Ni, V_Ni-mediated Zr_Ni diffusion, path: the lowest for long-range travel / PBEsol (remark: the same calculation in RPBE missed its lab check) / volume of migration, defined as +∂Em/∂p: 2.2 Å^3 / minimum ∂Em/∂ε_biax over orientations, (111) plane, tensile strain positive: -61 meV/% / biaxial strain sensitivity of the activation energy for migration, (111) plane, tension positive, signed maximum over orientations: -26 meV/% / smallest signed change in migration barrier per unit tensile strain over all orientations, uniaxial stress along [100]: -94 meV/% / maximum strain derivative of the migration barrier over orientations, uniaxial stress along [100] (tensile strain positive): 62 meV/%
4H-SiC, Al_Si–B_C complex, 4H polytype, charge -1, spin 1/2, on the hexagonal site of Si and the quasi-cubic site of C, about Cs symmetry, nucleus: C with 3 Si at 1.85 Å and 1 Al at 1.96 Å, 3.29 Å from the atom with the most spin / PBEsol on HSE06 geometries / isotropic HFCC for ¹³C: 6.39 MHz / b(¹³C) (where A∥ = a + 2b): 3.35 MHz / local spin population from Voronoi analysis: 0.031 electrons
BuSH adsorbed on bare monoclinic HfO2(-111), non-dissociative adsorption, θ = 0.76 nm⁻² / r2SCAN+rVV10 / deformation energy of the surface: 0.19 eV / deformation energy of the adsorbate: 0.07 eV / interaction energy of the deformed adsorbate and surface: -1.60 eV / Ec^nl contribution to E_ads: -0.46 eV
gaseous B(NH2)2, name: diamidoboron / binary-encounter-Bethe (BEB) theory on G0W0 levels//ωB97X-D3(BJ) (remark: not checked against measurements) / ⟨σ_ion v⟩ for Maxwellian electrons at kT_e = 2 eV: 4.2e-16 m³/s / ⟨σ_ion v⟩ for Maxwellian electrons at kT_e = 3 eV: 2.5e-15 m³/s / ⟨σ_ion v⟩ for Maxwellian electrons at kT_e = 5 eV: 1.3e-14 m³/s / ⟨σ_ion v⟩ for Maxwellian electrons at kT_e = 10 eV: 5.8e-14 m³/s
gaseous ZnCl(NiPr2), name: chloro(diisopropylamido)zinc / binary-encounter-Bethe (BEB) theory on Hartree-Fock orbitals with an ωB97M-V threshold (remark: this method missed its lab check) / maximum total electron ionization cross section σ_max: 23.2 Å²
reaction SiH3N(CH3)2* → N(CH3)2* + SiH3* on Ni-terminated δ-Ni2Si(100) (axes b < a < c) precovered with 2.9 CH2CHCH2 per nm², cell cross-section 1.05 nm^2 / harmonic transition-state theory on r2SCAN+rVV10//rev-vdW-DF2 (remark: the same calculation in rev-vdW-DF2 missed its lab check on clean surfaces' barriers; the layer rearranges into a higher form than its reference, and a lower one may exist; it may split as it lands; the barrier may be too high, as the path starts above the reactants' lowest state; may be too fast, as any rise to the separated fragments isn't counted) / log10(kf/s⁻¹) at 200 °C: 1.1 / log10(kf/s⁻¹) at 300 °C: 2.9 / log10(kf/s⁻¹) at 400 °C: 4.2
Ru(acac)2(CO)2/O2 thermal ALD process for Ru on Ru(10-15), doses: 10 Pa for 2 s then 100 Pa for 10 s, with 5 s purges, acac: acetylacetonate / a mean-field microkinetic model on r2SCAN+rVV10//rev-vdW-DF2 (worse than guessing on published processes) (remark: this model missed its lab check; every site acts as a step edge in the model; the model has no sink for the precursor's carbon, so any that stays limits growth; saturation is unsure, as dense layers rebuild the surface) / T_min of the ALD window (scan range 50–400 °C): 175 °C
gaseous H2NO, name: aminoxyl radical / binary-encounter-Bethe (BEB) theory on G0W0 levels//ωB97X-D3(BJ) (remark: not checked against measurements) / electron-impact total ionization cross section (TICS) at 10 eV: 0.0174 Å² / electron-impact total ionization cross section (TICS) at 12 eV: 0.163 Å² / electron-impact total ionization cross section (TICS) at 15 eV: 0.529 Å² / electron-impact total ionization cross section (TICS) at 20 eV: 1.26 Å² / electron-impact total ionization cross section (TICS) at 30 eV: 2.56 Å² / electron-impact total ionization cross section (TICS) at 50 eV: 3.86 Å²
ZrSiO4 in I41/amd, Cd on Si's site / r2SCAN with HSE06 band edges (remark: a further charge may be stable) / maximum stable charge state, q_max: 2 e / lowest stable charge state q: -2 e
baddeleyite (ZrO2), Sn_Zr center, charge -1, spin 1/2, about C1 symmetry, nucleus: O with 3 Zr at 2.11 to 2.23 Å and 1 Sn at 2.37 Å, 2.37 Å from the atom with the most spin / HSE06 (remark: this charge is never the stable one) / principal component of A(¹⁷O) with the smallest absolute value: -49.6 MHz / intermediate-magnitude principal value of the ¹⁷O hyperfine tensor: -49.8 MHz / ¹⁷O principal hyperfine coupling constant (largest in magnitude): -64.9 MHz / core correction A1c to the ¹⁷O Fermi-contact hyperfine coupling: 3.11 MHz
•C≡Si3 center with O added close to the SiO2/4H-SiC{0001} interface, 1.0 Å inside 4H-SiC from interface 2, SiO2/4H-SiC on the (000-1) C face / HSE06 (remark: one site in one model) / total spin magnetic moment (q = 0): 1 μB / nearest-neighbour distance of the O atom (O–C), q = 0: 1.324 Å / IAO charge of the O atom, charge state 0: -0.41 e / largest atomic Hirshfeld spin population, on O, charge state 0: 0.55 μB
zinc oxide (ZnO), Al_Zn–V_Zn complex, charge state -1, C1 symmetry / HSE06 at r2SCAN's lattice (remark: the defect has a further local mode, which wasn't calculated) / mean Al–O distance (defect Al to 3 O neighbours): 1.773 Å
a 6-layer stack of WS2 in AbA BcB CaC BcB CaC AbA stacking, sites lettered from the bottom, anions in capitals / r2SCAN+rVV10 (remark: not checked against measurements) / difference in mean electrostatic potential at the atomic sites (layer 2 minus layer 1, counted from the bottom): -46.4 mV / areal density of electrons transferred upward from layer 1 to layer 2: 1.64 ×10¹² cm⁻² / difference in mean electrostatic potential at the atomic sites (layer 3 minus layer 2, counted from the bottom): -54.3 mV / areal density of electrons transferred upward from layer 2 to layer 3: 1.71 ×10¹² cm⁻² / difference in mean electrostatic potential at the atomic sites (layer 4 minus layer 3, counted from the bottom): 54.6 mV / areal density of electrons transferred upward from layer 3 to layer 4: -1.74 ×10¹² cm⁻²
crystalline GaSb (F-43m) containing 6.25 Ge_Ga impurities per hundred Ga sites (1.1×10²¹ cm⁻³), neutral dopant repeated periodically, cell clamped at the dopant-free r2SCAN+rVV10 lattice, SO coupling ignored / r2SCAN (remark: not checked against measurements) / Fermi level position above the conduction band edge of the undoped host in the rigid-band approximation (RBA) at the same electron count: 0.659 eV / density of states at the Fermi energy for a rigid-band model of the pristine host with equal electron density: 6.5e+21 per eV per cm³
amorphous Ta2O5 with 4.7 OH per nm², C atom (in C8H19N2Ta; bonded to N and 3 C) of the adsorbed product of the step O-H* + O-Ta(NtBu)(NEt2)2* → (O)2Ta(NtBu)(NEt2)* + HNEt2 (earlier: Ta(NtBu)(NEt2)3 binds at O-H and loses NEt2 as HNEt2), coverage 0.79 per nm² / r2SCAN+rVV10 (remark: one small patch, and a learned potential made the glass; the surface is metastable, as it has a lower form; the product may have lower forms) / C–N bond length: 1.44 Å / d(C–C): 1.53 Å / perpendicular height above the outermost heavy atom of the adsorbate-free substrate: 1.4 Å
Si-H bond of Si(SiH3)F2-H, a cluster model of Si, cleaved in water by F⁻ with NH4⁺, with 3 extra water molecules treated explicitly, 1 mol L⁻¹ preassembled etchant, via an associative pathway / PBE0-D3(BJ)/SMD//B3LYP-D4 (remark: this method missed its lab check; the change with temperature is unreliable) / log10 of the Eyring rate constant per bond (s⁻¹) at 80 °C and 1 M preassociated etchant: 0.4
gas-phase dissociative electron attachment e⁻ + NbMe5 → NbMe4⁻ + CH3 / CCSD(T)//ωB97X-D3(BJ) (remark: not checked against measurements) / Eth (thermochemical, 0 K): 1.23 eV
hydroxylated α-cristobalite SiO2(101) (single silanols, 4.9 OH/nm²), reaction Ge-O-H* + InMe3 → Ge-O-InMe2* + CH4 (next cycle's ligand exchange; following O-H* + GeCl4 → O-GeCl3* + HCl and then O-GeCl3* + H2O → O-GeCl2(OH)* + HCl and then O-GeCl2(OH)* + H2O → O-GeCl(OH)2* + HCl and then O-GeCl(OH)2* + H2O → O-Ge(OH)3* + HCl; the grafted Ge is bonded to one O of the surface), slab area 1.63 nm² per cell / transition-state theory on rev-vdW-DF2//r2SCAN+rVV10 (remark: r2SCAN+rVV10 missed its lab check on barriers) / log10 of the gas-surface reaction rate per available site (s⁻¹) at a reactant partial pressure of 1 Torr and 100 °C: 2.8 / log10 of the gas-surface reaction rate per available site (s⁻¹) at a reactant partial pressure of 1 Torr and 200 °C: 2.3 / log10 of the gas-surface reaction rate per available site (s⁻¹) at a reactant partial pressure of 1 Torr and 300 °C: 2.0 / log10 of the gas-surface reaction rate per available site (s⁻¹) at a reactant partial pressure of 1 Torr and 400 °C: 1.8 / base-10 logarithm of the forward reaction rate constant (s⁻¹) from the adsorbed complex at 100 °C: 5.9 / base-10 logarithm of the forward reaction rate constant (s⁻¹) from the adsorbed complex at 200 °C: 7.3
clean W(110) surface, N atom (bonded to 2 C and Zr, and to W of the surface; one of 2 alike) of intact adsorbed ZrCp(NMe2)3, coverage 0.88 × 10¹⁴ cm⁻² / r2SCAN ΔSCF on r2SCAN+rVV10 geometries (remark: not checked against measurements; partly dissociated, with a bond stretched by over 18%) / core-level N 1s binding-energy shift (relative to N bonded to 2 C and Zr in gaseous ZrCp(NMe2)3, a mean over 3 such atoms, after adding the adsorbate-free surface's work function): 0.81 eV / initial-state part of the N 1s shift (relative to N bonded to 2 C and Zr in gaseous ZrCp(NMe2)3, a mean over 3 such atoms, after adding the adsorbate-free surface's work function): 2.86 eV / final-state (screening) part of the N 1s shift (relative to N bonded to 2 C and Zr in gaseous ZrCp(NMe2)3, a mean over 3 such atoms, after adding the adsorbate-free surface's work function): -2.05 eV
aluminum nitride (AlN), S_N–S_N complex, charge 0, atom: S with 4 Al at 2.20 to 2.42 Å, part of the defect / r2SCAN ΔSCF (remark: such values missed their lab check, which had only other elements) / S 2p XPS chemical shift vs. S on the N site (q = +1): -0.79 eV / initial-state contribution to the S 2p core-level shift relative to substitutional S on the N site in charge state +1: -0.70 eV / final-state contribution to the S 2p core-level shift relative to S on the N site in charge state +1: -0.09 eV
HCHO(ads) → CH2(ads) + O(ads) on Mo(110) at a PhEt precoverage of 1.7 nm⁻², 1.75 nm² cell, PhEt: ethylbenzene / RPBE//rev-vdW-DF2 (remark: the search may have missed a lower arrangement of the layer; the clean surface's cell may differ in width) / coverage-induced shift of the transition-state energy from its clean-surface value, both relative to the gas phase: 0.33 eV
ordered AlSb0.75As0.25 in P-43m, No. 215, Pd_Al center, ordered alloy / r2SCAN+rVV10 / Bader charge on Pd for defect charge state q = +1: -0.30 e / Bader charge on Pd for defect charge state q = 0: -0.30 e / Bader charge on Pd for defect charge state q = -2: -0.38 e
the reaction Hf(CH3O)(MeCp)2(CH3)(g) + SiCl4(g) → HfSi(s) + 2 cyclo[C(CH2)CHCHCHCH](g) + CO(g) + CH4(g) + 4 HCl(g) / RPBE//rev-vdW-DF2 (remark: this method missed its lab check, putting depositions too far uphill) / ΔE_elec of reaction: 7.09 eV / thermodynamic driving force as ΔG of reaction at 200 °C, each gas at 1 bar: 2.36 eV / thermodynamic driving force as ΔG of reaction at 300 °C, each gas at 1 bar: 1.50 eV / thermodynamic driving force as ΔG of reaction at 400 °C, each gas at 1 bar: 0.65 eV
V at the coincidence interface of Ru(0001) with β-Si3N4(0001), one solute atom per 1.58 nm², matched at 25:3 surface cells, rotated by 30°, Si3N4 strained by 2.6% and 2.6% / PBEsol (remark: the same calculation in r2SCAN missed its lab check; an idealized interface, with no sites tried inside the Si3N4; the fracture surfaces are metastable) / free-surface minus interface segregation energy per solute atom (Rice-Wang, negative = embrittling), with the solute on the Ru fracture surface: 0.08 eV
a single Sn adatom on bare GaAs(110), unreacted with the surface / PBEsol (remark: the same calculation in r2SCAN+rVV10 missed its lab check; the program warned about an electronic state) / adsorption energy relative to the isolated gas-phase atom (positive = exothermic): 2.89 eV
β-Ga2O3 in C2/m, No. 12, Fe_Ga–Zr_Ga complex, charge +1, spin 5/2, on the Ga site with 6 O at a mean 2.00 Å and the Ga site with 6 O at a mean 2.00 Å, about C1 symmetry, nucleus: O with 3 Ga at 1.87 to 2.10 Å and 1 Fe at 2.05 Å, 2.05 Å from the atom with the most spin / r2SCAN on HSE06 geometries (remark: in a test radical the isotropic part was over 25% off the all-electron value) / isotropic ¹⁷O HFCC: -11.4 MHz / axial component of the ¹⁷O hyperfine tensor, (A∥ − A_iso)/2: -3.09 MHz
the reaction Al(CH3)3* → Al(CH3)2* + CH3* on Al-terminated θ-CuAl2(001) precovered with 1.1 iPr-amd per nm², 1.83 nm² cell, iPr-amd: N,N'-diisopropylacetamidinate / r2SCAN+rVV10//rev-vdW-DF2 (remark: the same calculation in rev-vdW-DF2 missed its lab check on clean surfaces' barriers) / activation energy from the adsorbed reactant: 0.34 eV / activation barrier for the back reaction starting from separately adsorbed products: 0.35 eV / ETS relative to the gas-phase reactant: -0.81 eV
interstitial Hf impurity in hydrogenated silicon nitride dielectric (amorphous SiN:H, [H] = 20 at.%), charge state +4, EF at midgap, averaged over the lowest-energy site of each cell / DD-PBE0 on r2SCAN geometries (remark: not checked against measurements; the glass is a bond-switching model) / dissolution energy with respect to a free Hf atom: -2.61 eV
non-crystalline In–Ga–Zn oxide with [In]:[Ga]:[Zn] = 2:1:1, In atom (neighbours O at 2.09, 2.12, 2.17 and 2.25 Å; H at 1.79 Å; nearest metal Ga at 2.90 Å; 1.79 Å from the defect) at an O vacancy holding one H (charge -1; as H on metal; the missing O was bonded to 1 In, 2 Ga and 1 Zn; nearest metals Ga at 1.6 Å, Ga at 1.6 Å, Zn at 2.1 Å, In at 2.1 Å and In at 3.7 Å) / LAK ΔSCF on r2SCAN geometries (remark: not checked against measurements; a learned potential made the glass; it may ionize in a larger cell; metals trap two of the electrons, and in HSE06 such forms are almost never as stable as charge +1; without the cell's charged background, about 0.2 eV higher per unit of positive charge) / In 3d core-level shift (CLS) from the mean In binding energy in the pristine film: -0.08 eV
amorphous indium-gallium oxide (3:1 In:Ga), Ga atom (bonded to 5 O; 3.04 Å from the defect) at an O vacancy with one H 2.6 Å away (charge -1; as H on metal; the missing O was bonded to 3 In; the metals nearest to the vacant site are In at 1.6 Å, In at 2.2 Å, In at 2.5 Å, In at 2.8 Å and Ga at 3.0 Å) / r2SCAN (remark: not checked against measurements; a learned potential made the glass; it may ionize in a larger cell; metals trap two of the electrons, and in HSE06 such forms are almost never as stable as charge +1; without the cell's charged background, about 0.2 eV higher per unit of positive charge; with the core hole its sign may differ) / initial-state ΔBE(Ga 1s) vs. the Ga mean in the defect-free film: 0.05 eV / initial-state Ga 1s core-level binding energy shift relative to the same atom in the defect-free structure: -0.03 eV
Pca2_1 Hf0.5Zr0.5O2(111) ferroelectric capacitor with Ir(111) electrodes under short-circuit boundary conditions, 6 cation planes thick, ordered alloy, fcc Ir strained to fit the film, abrupt single-domain model, polarization counted from cubic fluorite, with 1/2 O removed and 1/2 N added for each outermost cation at its top interface / TASK on r2SCAN+rVV10 geometries (remark: not checked against measurements) / difference in average electron barrier height of the two interfaces (polarization up minus down): -0.24 eV
ZrSi2 in Cmcm, Mo migration by the vacancy mechanism, on Zr's site, paired with a vacancy of Zr, axes c < a < b, rich limits set by the pure elements or spontaneous vacancies, ignoring other compounds / r2SCAN (remark: this method missed its lab check; an upper bound; diffusion in real samples may be far faster) / Zr-rich activation energy for diffusion via equilibrium vacancies: 7.45 eV / Si-rich activation energy for diffusion via equilibrium vacancies: 5.87 eV